HISS run on Bi₂Sb₄S₃Te₆ (space group Cm), two-dimensional (2D) nanosheet, 2 layers finished: calculated lowest direct band-gap energy E_dir = 0.963 eV, hole conductivity effective mass (directional harmonic mean) = 0.460 m_0
HSE run on Ni₂CoV₃ (space group P4/mmm), (110) face, 8.9 Å film finished: vacuum work function = 4.31 eV